Simulation summary

compound, theory, remark, result
Ta2GaC(0001) [P6_3/mmc]/Ti5Si3(10-10) [P6_3/mcm] stack, r²SCAN+rVV10, -, separation work 5.01 J m-2; minimum interfacial distance 2.57 angstrom; contact potential 0.56 eV
Rb2PaF7(001) [C2/c]/GdTaO4(11-1) [P2/c] stack, r²SCAN+rVV10, -, separation work 0.98 J m-2; minimum interfacial distance 2.05 angstrom; interface dipole barrier -1.00 eV
ZrSiSe(001) [P4/nmm]/PbS(100) [Fm-3m] stack, r²SCAN+rVV10, this method failed a lab check: work of separation, separation work 0.39 J m-2
Ag(001)/Sc-terminated ScB2(0001) (aluminium diboride type) stack, r²SCAN+rVV10, -, ideal work of separation (W_sep) 2.84 J m-2; work of adhesion Wad (at most 2γ_metal) 2.59 J m-2; angle of contact 0 °; interfacial separation 2.41 angstrom
SrAl4O7(100) [C2/c]/NbBO4(110) [I4_1/amd] stack, r²SCAN+rVV10, -, separation work 1.19 J m-2; minimum interfacial distance 1.86 angstrom
W(110) [Im-3m]/TiW(110) [Fd-3m] [bcc (110)] stack, r²SCAN+rVV10, -, separation work 6.94 J m-2; minimum interfacial distance 2.72 angstrom; contact potential 0.31 eV
R3c Ag3AsS3(11-20) on R-3m SrCN2(01-12), r²SCAN+rVV10, -, separation work 0.59 J m-2; minimum interfacial distance 2.29 angstrom; interface dipole barrier 1.43 eV
SrSn(010) [Cmcm]/Sb2TeSe2(0001) [R3m] stack, r²SCAN+rVV10, this method failed a lab check: work of separation, separation work 0.67 J m-2